First-principles data

Formula; Symmetry; Case; Theory; Isomer shift against InSb (Sb) [mm/s]; Quadrupole coupling (Sb) [mm/s]; Field gradient Vzz (Sb) [×10²¹ V/m²]; Field gradient's asymmetry (Sb)
monoclinic Br6 Sb1 Tl1; C2/c; 121Sb Mössbauer spectrum; r²SCAN+rVV10; 2.55; 0.91; -2.08; 0.67